First-principles data

Zn2SnO4 (P4122) with Ta replacing 25% of the Sn atoms, i.e. 3.1×10²¹ Ta atoms per cm³, periodic dopants in the neutral charge state, lattice vectors of the r2SCAN-relaxed undoped host, spin-orbit effects omitted; LAK on r2SCAN geometries (remark: not checked against measurements); second Ta d level from the bottom in the conduction band, centroid E − E_VBM: 4.72 eV; E_min − E_VBM of the second-lowest Ta d level in the conduction band: 4.26 eV; E_top of the second-lowest Ta d conduction-band level − E_VBM: 5.10 eV; filling of the second-lowest Ta d level in the conduction band: 0.0 %; localisation on Ta of the next-to-lowest Ta d level in the conduction band: 67 %
InGaZnO4 (space group R3m) doped with 1.4×10²¹ cm⁻³ Ta on 11.1% of the Ga sites, periodically doped crystal, Ga and Zn segregated by layer, neutral dopants in a C_s configuration, cell held at the pristine r2SCAN size and shape, no spin-orbit interaction; TASK on r2SCAN geometries (remark: not checked against measurements; another form is close in energy, and other methods may prefer it); second Ta d level from the bottom in the conduction band, centroid E − E_VBM: 4.56 eV; E_min − E_VBM of the second-lowest Ta d level in the conduction band: 4.51 eV; E_top of the second-lowest Ta d conduction-band level − E_VBM: 4.74 eV; filling of the second-lowest Ta d level in the conduction band: 0.0 %; localisation on Ta of the next-to-lowest Ta d level in the conduction band: 70 %